First-principles data

crystal & symmetry & system & method & remark & ionization energy [eV] \\
\hline
BeZnS$_2$ (11$\bar{2}$0) surface & Cm & 5.4 Å thick film & DFT (PBEsol) & - & 6.26 \\
MgCd$_4$Se$_2$Te$_3$ (11$\bar{2}$0) surface & R3m & 6.7 Å thick film & BEEF-vdW & - & 5.70 \\
vacancy-ordered double perovskite Rb2PdBr6 & Fm-3m & (110) surface, 10.9 Å film & DFT (r2SCAN) & - & 6.65 \\
MgCu$_2$SiS$_2$Se$_2$ (110) surface & Fmm2 & 8.3 Å thick film & hybrid DFT (HSE06) & - & 6.07 \\
Ge$_3$As$_2$P & C2/m & isolated sheet, number of layers: 2 & PBEsol+D3(BJ) & - & 4.95 \\
Rb$_2$AgPS$_4$ (100) surface & P$\bar{1}$ & 11.5 Å thick film & DFT (PBEsol) & - & 4.14 \\
LaO$_2$ (010) surface & C2/m & 8.2 Å thick film & DFT (r2SCAN) & - & 3.86 \\
Ba$_2$HgPSb (100) surface & P2$_1$/m & 7.6 Å thick film & hybrid DFT (HSE06) & - & 3.21 \\
frankdicksonite (BaF$_2$) & - & (110) surface plane, 10.9 Å thick film & DFT (LDA) & - & 6.68 \\
ScInAl$_2$N$_4$ (010) surface & C2/m & 7.6 Å thick film & TM & - & 4.20 \\
CaLaAgTe$_3$ (010) surface & P2$_1$/m & 4.3 Å thick film & hybrid DFT (HSE06) & - & 5.92 \\
Bi$_3$InSb$_2$Te$_9$ & - & neutral Te vacancy (site 2 of 9) in a sheet, supercell size: 30 atoms & DFT (r2SCAN) & doubtful & 4.78 \\